Simulation summary

LAK on r2SCAN geometries gives a Ga atom (bonded to 5 O at 1.83 to 1.99 Å) in In-Ga-Zn oxide (amorphous, 2:3:1 metal atomic ratio) (defect-free quenched configuration #5) (remark: such values missed their lab check; a learned potential made the glass) a ⁷¹Ga quadrupolar coupling constant C_Q of 23.5 MHz.
r2SCAN with semicore states gives an O atom (bonded to 1 Ga and 3 Zn at 1.91 to 2.02 Å) in amorphous Ga-Zn oxide (Ga:Zn = 1:2) (defect-free, quenched sample 4) (remark: such values missed their lab check; a learned potential made the glass; the sign means little, as η is near 1) an electric quadrupole coupling constant C_Q of the O-17 nucleus of -1.54 MHz.
HSE gives an Al atom (bonded to 4 O at 1.74 to 1.80 Å; 4.0 Å from the defect's centre; 4.9 Å into the amorphous Al2O3 from the interface) at an O vacancy with added H (charge +3; 4.7 Å into the amorphous Al2O3 from the interface) in a stack of amorphous Al$_{2}$O$_{3}$/amorphous In$_{3}$GaZn$_{2}$O$_{8}$ heterostructure (remark: one small model of the interface; includes a wider rearrangement of the stack; atoms move off their sites; the passivant doesn't stay bonded at the defect) a ground-state IAO charge of Al of 1.41 e.
RPBE on r2SCAN geometries predicts that P_W in a-Ta$_{40}$W$_{35}$Si$_{25}$ (avg. over sites) (remark: not checked against measurements; a learned potential made the glass; only 2 sites gave a value; sites were chosen for an easy hop of the host's atom) has an energy barrier for hopping into an adjacent W vacancy of 0.77 eV.
r2SCAN+rVV10 on r2SCAN geometries predicts that a single interstitial Co atom in a-Na$_{2}$Si$_{2}$O$_{5}$ (E$_{F}$ at midgap) (remark: not checked against measurements; a learned potential made the glass) has a q of the most stable charge state of 2 e.
rev-vdW-DF2 predicts that the Nb_Ni defect 1.6 Å beneath the Ni/Si-terminated (010) surface of NiSi (indices refer to a cell with b < a < c) (remark: this method missed its lab check on pure metals; metastable, as a structure with a displaced host atom lies lower) has a substitution energy of Nb for Ni relative to solid Nb and ferromagnetic bulk Ni of 0.91 eV and an E$_{segr}$ from a like site at 5.0 Å depth to this site (negative if exothermic) of -1.06 eV.
RPBE//rev-vdW-DF2 predicts that SiH3 adsorbed on Si-terminated TaSi2(10-12) precovered with 11.8 Si per nm² (1.53 nm² cell) (remark: the same calculation in rev-vdW-DF2 missed its lab check on clean surfaces) has an E$_{form}$ using SiH$_{4}$ gas and H$_{2}$ gas as references of -0.53 eV and a change in adsorption energy relative to the clean surface (positive = weaker binding) of -0.16 eV.
HSE06-D3(BJ) on r2SCAN+rVV10 geometries predicts that one H2 molecule on free-standing monolayer 1H-MoS2 with a hole of one ring (three Mo and three S columns) (in its physisorption well) (remark: the molecule can also react with the sheet) has a magnitude of the strongest oppositely oriented atomic moment, PAW-sphere integration of 0.53 μ_B, a largest local magnetic moment (magnitude, within the PAW sphere) of 0.62 μ_B and a calculated gap between the highest occupied and lowest unoccupied states at Γ for a sheet supercell of 72 atoms of 0.88 eV.